formula, system, method, remark, result
bare C54-TiSi2(001) slab, "reaction SiMe2(NMe2)2 → SiMe2(NMe2)* + NMe2* (with further changes of bonds; SiMe2(NMe2)2 = bis(dimethylamino)dimethylsilane), at a gas pressure of 10 Pa, in a 1.57 nm² simulation cell", transition-state theory on rev-vdW-DF2//r2SCAN+rVV10, this method missed its lab check on sticking probabilities; a lower path may exist; other bonds change too; the slab has a lower form, "Arrhenius Ea of the reaction from the adsorbed state at 250 °C 0.36 eV; decadic logarithm of the rate coefficient in s⁻¹ for reaction out of the adsorbed state at 250 °C 7.8; log10 kr (reverse reaction, kr in s⁻¹) at 250 °C 1.4; base-10 logarithm of the per-site forward rate in s⁻¹ at 250 °C, assuming no reverse reaction 3.2"
bare W(110) slab, "reaction MoCl5 → MoCl4* + Cl* at a full inhibitor layer of C6H6 (bound by C6H6 → C6H5* + ½ H2; 2.7 per nm²), at a gas pressure of 10 Pa, in a 1.48 nm² simulation cell", transition-state theory on r2SCAN+rVV10, "not checked against measurements; each molecule is taken to wait as the bound ion; from a constrained structure, not a true saddle; the adsorbed precursor is ionized, so this holds only at about one per cell; the inhibitors move aside, over an unknown barrier; the rate leaves out the wait in a deeper state, so may be far too fast; the top may be a constrained point on the way into the layer; with estimated vibrations", "Arrhenius Ea of the reaction from the adsorbed state at 400 °C 1.02 eV; log10 of the pre-exponential factor for the reaction from the adsorbed state in s⁻¹ at 400 °C 12.7; decadic logarithm of the rate coefficient in s⁻¹ for reaction out of the adsorbed state at 400 °C 5.1; base-10 logarithm of the per-site forward rate in s⁻¹ at 400 °C, assuming no reverse reaction 4.0"
bare Pt(111) slab, "reaction Ru(C6H6)(chd) → C12H13Ru* + H* (by C-H scission; Ru(C6H6)(chd) = (benzene)(1,3-cyclohexadiene)ruthenium), at a gas pressure of 10 Pa, in a 1.07 nm² simulation cell", transition-state theory on rev-vdW-DF2//r2SCAN+rVV10, "this method missed its lab check on sticking probabilities; a lower, reacted state exists; its electronic state is in doubt; the saddle may be that of another motion", "Arrhenius Ea of the reaction from the adsorbed state at 250 °C 0.51 eV; decadic logarithm of the rate coefficient in s⁻¹ for reaction out of the adsorbed state at 250 °C 7.7; log10 kr (reverse reaction, kr in s⁻¹) at 250 °C -3.6; log10 γ (γ = reaction probability per collision) at 250 °C 0.0"
a-SiO2 (4.1 OH/nm²), "reaction O-H* + InCp → O-In* + CpH (InCp = (cyclopentadienyl)indium), at a gas pressure of 10 Pa, in a 1.45 nm² simulation cell", transition-state theory on r2SCAN+rVV10, this method missed its lab check on sticking probabilities; one patch of a glass that a learned potential made; the adsorbed and transition states count from slightly different forms of the surface; the slab has a lower form, Arrhenius Ea of the reaction from the adsorbed state at 250 °C 0.71 eV; log10 of the pre-exponential factor for the reaction from the adsorbed state in s⁻¹ at 250 °C 12.9; decadic logarithm of the rate coefficient in s⁻¹ for reaction out of the adsorbed state at 250 °C 6.1
a-Al2O3 (7.2 OH/nm²), "reaction O-H* + MoCl5 → O-MoCl4* + HCl at a full inhibitor layer of methanesulfonic acid (bound by MeSO3H + OH* → CH3SO3* + H2O; 3.6 per nm²), less one molecule per cell,, at a gas pressure of 10 Pa, in a 1.11 nm² simulation cell", transition-state theory on rev-vdW-DF2//r2SCAN+rVV10, not checked against measurements; one patch of a glass that a learned potential made; the slab has a lower form; with estimated vibrations, Arrhenius Ea of the reaction from the adsorbed state at 400 °C 0.76 eV; decadic logarithm of the rate coefficient in s⁻¹ for reaction out of the adsorbed state at 400 °C 7.5; log10 γ (γ = reaction probability per collision) at 400 °C -3.2
bare Mo(110), "reaction Ru(EtCp)2 → C14H17Ru* + H* (by C-H scission; Ru(EtCp)2 = bis(ethylcyclopentadienyl)ruthenium) at a full inhibitor layer of acetylacetone (enol) (bound by Hacac → C5H7O2* + ½ H2; 3.3 per nm²), less one molecule per cell,, 1.54 nm² cell, gas at 10 Pa", transition-state theory on r2SCAN+rVV10, not checked against measurements; an unconfirmed saddle; with estimated vibrations, "Arrhenius Ea of the reaction from the adsorbed state at 250 °C 1.29 eV; log10 of the pre-exponential factor for the reaction from the adsorbed state in s⁻¹ at 250 °C 12.9; decadic logarithm of the rate coefficient in s⁻¹ for reaction out of the adsorbed state at 250 °C 0.5; log10 kr (reverse reaction, kr in s⁻¹) at 250 °C 0.2; log10 γ (γ = reaction probability per collision) at 250 °C -10.6"
"amorphous Si3N4, surface groups: 4.3 NH2/nm² + 4.3 NH/nm²", "reaction [C5H7O2]* + RuO4 → [C5H7O2]O2RuO2* at a full inhibitor layer of acetylacetone (enol) (bound by Hacac + NH2* → C5H7O2* + NH3; 3.4 per nm²), at a gas pressure of 10 Pa, in a 1.16 nm² simulation cell", transition-state theory on r2SCAN+rVV10, not checked against measurements; its edge-sharing tetrahedra may be unusually reactive; one patch of a glass that a learned potential made; the slab has a lower form; with estimated vibrations, "Arrhenius Ea of the reaction from the adsorbed state at 250 °C 0.16 eV; log10 of the pre-exponential factor for the reaction from the adsorbed state in s⁻¹ at 250 °C 11.8; decadic logarithm of the rate coefficient in s⁻¹ for reaction out of the adsorbed state at 250 °C 10.3; log10 kr (reverse reaction, kr in s⁻¹) at 250 °C -2.0; base-10 logarithm of the per-site forward rate in s⁻¹ at 250 °C, assuming no reverse reaction 2.8"
bare Ru(0001) slab, "reaction HfCl4 → HfCl3* + Cl* at a full inhibitor layer of diethyl sulfide (bound by Et2S → C2H5S* + C2H5*; 2.5 per nm²), less one molecule per cell,, at a gas pressure of 10 Pa, in a 1.57 nm² simulation cell", transition-state theory on rev-vdW-DF2//r2SCAN+rVV10, not checked against measurements; an unconfirmed saddle; with estimated vibrations, "Arrhenius Ea of the reaction from the adsorbed state at 250 °C 0.31 eV; decadic logarithm of the rate coefficient in s⁻¹ for reaction out of the adsorbed state at 250 °C 10.1; log10 kr (reverse reaction, kr in s⁻¹) at 250 °C 9.1; base-10 logarithm of the per-site forward rate in s⁻¹ at 250 °C, assuming no reverse reaction 4.1"
bare Cu(111) slab, "reaction HfCp(NMe2)3 → C11H22HfN3* + H* (by C-H scission; HfCp(NMe2)3 = (cyclopentadienyl)tris(dimethylamido)hafnium) at a full inhibitor layer of hexanethiol (bound by HexSH → C6H13S* + ½ H2; 6.1 per nm²), less one molecule per cell,, at a gas pressure of 10 Pa, in a 1.48 nm² simulation cell", transition-state theory on r2SCAN+rVV10, "not checked against measurements; a lower path may exist; a surface atom is drawn up, over an unknown barrier; from a constrained structure, not a true saddle; with estimated vibrations", Arrhenius Ea of the reaction from the adsorbed state at 250 °C 4.23 eV; log10 of the pre-exponential factor for the reaction from the adsorbed state in s⁻¹ at 250 °C 12.7; decadic logarithm of the rate coefficient in s⁻¹ for reaction out of the adsorbed state at 250 °C -28.0; log10 γ (γ = reaction probability per collision) at 250 °C -42.4
wurtzite CoO(0001) with 5.7 bridging OH per nm² (a model of cobalt's native oxide), "reaction Ru(EtCp)2 → C14H17Ru* + H* (by C-H scission; Ru(EtCp)2 = bis(ethylcyclopentadienyl)ruthenium) at a full inhibitor layer of butanethiol (bound by BuSH + OH* → C4H9S* + H2O; 5.7 per nm²), less one molecule per cell,, 1.40 nm² cell, gas at 10 Pa", transition-state theory on rev-vdW-DF2//r2SCAN+rVV10, "not checked against measurements; from a constrained structure, not a true saddle; this method nearly closes the oxide's gap; with estimated vibrations", Arrhenius Ea of the reaction from the adsorbed state at 250 °C 3.19 eV; decadic logarithm of the rate coefficient in s⁻¹ for reaction out of the adsorbed state at 250 °C -17.6; log10 γ (γ = reaction probability per collision) at 250 °C -31.9
AlN(0001) surface terminated by NH2 on three quarters of the top Al and by NH3 on the remaining quarter, "reaction N-H* + Hf(NEtMe)4 → N-Hf(NEtMe)3* + HNEtMe (Hf(NEtMe)4 = tetrakis(ethylmethylamido)hafnium), at a gas pressure of 10 Pa, in a 1.00 nm² simulation cell", transition-state theory on r2SCAN+rVV10, this method missed its lab check on sticking probabilities; crowded by its periodic images; the polar slab has an unscreened field, "Arrhenius Ea of the reaction from the adsorbed state at 250 °C 0.91 eV; log10 of the pre-exponential factor for the reaction from the adsorbed state in s⁻¹ at 250 °C 11.2; decadic logarithm of the rate coefficient in s⁻¹ for reaction out of the adsorbed state at 250 °C 2.4; log10 kr (reverse reaction, kr in s⁻¹) at 250 °C 13.0; log10 γ (γ = reaction probability per collision) at 250 °C -8.9"
a-TiO2 (4.1 OH/nm²), "reaction O-H* + Ru(C6H6)(chd) → O-Ru(C6H6)(chd·H)* (Ru(C6H6)(chd) = (benzene)(1,3-cyclohexadiene)ruthenium), at a gas pressure of 10 Pa, in a 1.46 nm² simulation cell", transition-state theory on rev-vdW-DF2//r2SCAN+rVV10, this method missed its lab check on sticking probabilities; a lower path may exist; one patch of a glass that a learned potential made, "Arrhenius Ea of the reaction from the adsorbed state at 250 °C 0.38 eV; decadic logarithm of the rate coefficient in s⁻¹ for reaction out of the adsorbed state at 250 °C 8.2; log10 kr (reverse reaction, kr in s⁻¹) at 250 °C 7.3; base-10 logarithm of the per-site forward rate in s⁻¹ at 250 °C, assuming no reverse reaction 2.6"